DFT results

crystal	case	method	remark	spin-up minus spin-down s-electron count in the atomic PAW sphere [electrons]	on-site p spin magnetisation within the PAW radius [electrons]	d-projected spin population within the atomic PAW sphere [electrons]
low-density amorphous InGaZnO4 (5.24 g/cm³)	In atom (neighbours O at 2.07, 2.11, 2.22, 2.22 and 2.29 Å; nearest metal Ga at 2.79 Å; 5.17 Å from the defect) at an O vacancy (charge +1; the missing O was bonded to 1 In, 1 Ga and 1 Zn; nearest metals Ga at 1.6 Å, Zn at 2.4 Å, In at 3.3 Å, Zn at 3.3 Å and Zn at 3.4 Å)	HSE06 on r2SCAN geometries	a learned potential made the glass; this form is never the stable one in HSE06	0.002	0.001	0.000